Calculated properties

At the EAM (force field) level, Ta7Mo [P4/mmm] (remark: without LO-TO splitting) shows a highest phonon wavenumber at q = 0 (without LO–TO splitting) of 188 cm⁻¹.

According to HSE06, tetragonal Ag2ZnSiTe4 [I-4, no. 82] has a calculated band-gap energy of 1.6 eV.

At the r2SCAN level, Ti2PtRhCu2Al2 [P-4m2] shows a room-temperature resistivity of 69 μΩ·cm.

At the HSEsol level, rhombohedral ordered Cd0.6Zn0.4Te [R3m, no. 160] (+3% [11-20] uniaxial strain) shows a mean atomic volume of 32 Å^3/atom.

According to r2SCAN, Cd2SnPbGe2P2As2 [P1] (+1.6% biaxial strain in the (100) plane, other dimensions held) has a calculated band-gap energy of 0.0 eV.

According to SCAN, tetragonal Y2PtAu [P4/mmm, no. 123] (with the lattice vectors of Ca2PtAu) (remark: doubtful) has a density of states within about 0.2 eV of the Fermi energy of 0.619 states/eV per atom and a mean Fermi speed of 6.216 10⁵ m/s.

According to LDA, Sc2SiAl [Pmma] (remark: doubtful: it includes the strain energy of another functional's geometry) has a formation energy per atom of -0.6 eV/atom.

At the LDA level, orthorhombic Ni5Sn [Cmmm, no. 65] shows a density of states within about 0.4 eV of the Fermi energy of 1.419 states/eV per atom, a spin polarisation near the Fermi level of -15.02 % and a maximum local spin moment of 0.145 μ_B.